First-principles data

[r2SCAN+rVV10] RuSbZr (#216): transparency bandwidth above the lowest plasmon energy = 0.00 eV, spectral width of the hyperbolic region = 0.00 eV, chroma = 18, lightness index L* = 66, redness (a*) = -4, b* value = -17
[r2SCAN+rVV10] CdHg3Se (#129): transparency bandwidth above the lowest plasmon energy = 0.00 eV, spectral width of the hyperbolic region = 0.00 eV, chroma = 9, lightness index L* = 71, redness (a*) = -6, b* value = -7
[DFT (r2SCAN)] AgClSr (#129): transparency bandwidth above the lowest plasmon energy = 0.49 eV, spectral width of the hyperbolic region = 1.84 eV, chroma = 10, lightness index L* = 77, redness (a*) = -5, b* value = 9
[DFT (r2SCAN)] MoI2F6 (Fmmm): transparency bandwidth above the lowest plasmon energy = 2.07 eV, spectral width of the hyperbolic region = 1.97 eV, chroma = 12, lightness index L* = 64, redness (a*) = -4, b* value = 11
[r2SCAN+rVV10] BiNbSe2 (#187): transparency bandwidth above the lowest plasmon energy = 0.00 eV, spectral width of the hyperbolic region = 0.05 eV, chroma = 9, lightness index L* = 70, redness (a*) = 0.00, b* value = -9
[r2SCAN+rVV10] SeTeY (#71): transparency bandwidth above the lowest plasmon energy = 0.00 eV, spectral width of the hyperbolic region = 1.90 eV, chroma = 17, lightness index L* = 66, redness (a*) = 4, b* value = 17
[DFT (r2SCAN)] CsP2Pt2 (#139): transparency bandwidth above the lowest plasmon energy = 0.00 eV, spectral width of the hyperbolic region = 1.33 eV, chroma = 18, lightness index L* = 54, redness (a*) = 3, b* value = -17
[DFT (r2SCAN)] LiO2Ti (#141): transparency bandwidth above the lowest plasmon energy = 2.32 eV, spectral width of the hyperbolic region = 0.61 eV, chroma = 63, lightness index L* = 78, redness (a*) = 3, b* value = 63
[DFT (r2SCAN)] Li5NaSn2 (#166): transparency bandwidth above the lowest plasmon energy = 0.63 eV, spectral width of the hyperbolic region = 0.00 eV, chroma = 54, lightness index L* = 42, redness (a*) = 44, b* value = -31
[r2SCAN+rVV10] titanium(III) oxyfluoride (#123): transparency bandwidth above the lowest plasmon energy = 1.97 eV, spectral width of the hyperbolic region = 0.74 eV, chroma = 29, lightness index L* = 76, redness (a*) = 3, b* value = 28
[DFT (r2SCAN)] BaAuGe (P63/mmc): transparency bandwidth above the lowest plasmon energy = 0.00 eV, spectral width of the hyperbolic region = 0.35 eV, chroma = 18, lightness index L* = 80, redness (a*) = -10, b* value = 15
[DFT (r2SCAN)] NaSrHg2 (Amm2): transparency bandwidth above the lowest plasmon energy = 0.00 eV, spectral width of the hyperbolic region = 0.00 eV, chroma = 17, lightness index L* = 83, redness (a*) = 1, b* value = 17
[r2SCAN+rVV10] Hf2TiN2Cl2 (R3m): transparency bandwidth above the lowest plasmon energy = 0.00 eV, spectral width of the hyperbolic region = 0.10 eV, chroma = 12, lightness index L* = 80, redness (a*) = 12, b* value = 4
[DFT (r2SCAN)] Cl15Cu5Li18 (#38): transparency bandwidth above the lowest plasmon energy = 0.00 eV, spectral width of the hyperbolic region = 1.31 eV, chroma = 25, lightness index L* = 50, redness (a*) = 5, b* value = 25
[DFT (r2SCAN)] BaNi2Te2 (#139): transparency bandwidth above the lowest plasmon energy = 0.00 eV, spectral width of the hyperbolic region = 0.07 eV, chroma = 6, lightness index L* = 62, redness (a*) = 6, b* value = 1
[r2SCAN+rVV10] KIr2Sb2 (I4/mmm): transparency bandwidth above the lowest plasmon energy = 0.00 eV, spectral width of the hyperbolic region = 0.00 eV, chroma = 8, lightness index L* = 73, redness (a*) = -2, b* value = 7
[DFT (r2SCAN)] Cu2HgZr (#225): transparency bandwidth above the lowest plasmon energy = 0.02 eV, spectral width of the hyperbolic region = 0.00 eV, chroma = 7, lightness index L* = 69, redness (a*) = 7, b* value = -3
[r2SCAN+rVV10] AcTeSe (P4/nmm): transparency bandwidth above the lowest plasmon energy = 0.48 eV, spectral width of the hyperbolic region = 1.89 eV, chroma = 43, lightness index L* = 65, redness (a*) = 28, b* value = 33
[DFT (r2SCAN)] KO2Zr (#166): transparency bandwidth above the lowest plasmon energy = 2.81 eV, spectral width of the hyperbolic region = 1.73 eV, chroma = 40, lightness index L* = 69, redness (a*) = 7, b* value = 39
[DFT (r2SCAN)] AuNi4Sc (#216): transparency bandwidth above the lowest plasmon energy = 0.00 eV, spectral width of the hyperbolic region = 0.00 eV, chroma = 11, lightness index L* = 83, redness (a*) = 0.00, b* value = 11
[r2SCAN+rVV10] zinc monoarsenide (#216): transparency bandwidth above the lowest plasmon energy = 0.00 eV, spectral width of the hyperbolic region = 0.00 eV, chroma = 20, lightness index L* = 90, redness (a*) = -4, b* value = 20
[r2SCAN+rVV10] half-Heusler BiCuMg: transparency bandwidth above the lowest plasmon energy = 0.00 eV, spectral width of the hyperbolic region = 0.00 eV, chroma = 12, lightness index L* = 75, redness (a*) = 0.00, b* value = -12
[r2SCAN+rVV10] ZrHSe (P-6m2): transparency bandwidth above the lowest plasmon energy = 0.00 eV, spectral width of the hyperbolic region = 0.00 eV, chroma = 15, lightness index L* = 69, redness (a*) = 7, b* value = 13
[r2SCAN+rVV10] Ca2HgN (#166): transparency bandwidth above the lowest plasmon energy = 0.00 eV, spectral width of the hyperbolic region = 1.27 eV, chroma = 11, lightness index L* = 59, redness (a*) = -10, b* value = 3
[r2SCAN+rVV10] BiNa2Sn (#123): transparency bandwidth above the lowest plasmon energy = 0.00 eV, spectral width of the hyperbolic region = 1.17 eV, chroma = 4, lightness index L* = 88, redness (a*) = 0.00, b* value = -4
[DFT (r2SCAN)] LiMg2Pt3Sb3 (#44): transparency bandwidth above the lowest plasmon energy = 0.00 eV, spectral width of the hyperbolic region = 0.00 eV, chroma = 56, lightness index L* = 79, redness (a*) = 13, b* value = 55
[r2SCAN+rVV10] KS4Ta2 (#10): transparency bandwidth above the lowest plasmon energy = 0.00 eV, spectral width of the hyperbolic region = 1.53 eV, chroma = 34, lightness index L* = 66, redness (a*) = 3, b* value = 34
[r2SCAN+rVV10] I3NaSc (#182): transparency bandwidth above the lowest plasmon energy = 2.62 eV, spectral width of the hyperbolic region = 0.87 eV, chroma = 7, lightness index L* = 38, redness (a*) = -1, b* value = -7
[DFT (r2SCAN)] distrontium nitride (#166): transparency bandwidth above the lowest plasmon energy = 0.24 eV, spectral width of the hyperbolic region = 0.76 eV, chroma = 9, lightness index L* = 54, redness (a*) = 1, b* value = -9
[DFT (r2SCAN)] dibismuth tetroxide (#136): transparency bandwidth above the lowest plasmon energy = 0.77 eV, spectral width of the hyperbolic region = 0.00 eV, chroma = 18, lightness index L* = 43, redness (a*) = -5, b* value = -17
[DFT (r2SCAN)] Ba2CuHg (#225): transparency bandwidth above the lowest plasmon energy = 0.00 eV, spectral width of the hyperbolic region = 0.00 eV, chroma = 12, lightness index L* = 71, redness (a*) = -3, b* value = -11
[DFT (r2SCAN)] In2MgPt (#225): transparency bandwidth above the lowest plasmon energy = 1.00 eV, spectral width of the hyperbolic region = 0.00 eV, chroma = 2, lightness index L* = 85, redness (a*) = -1, b* value = 2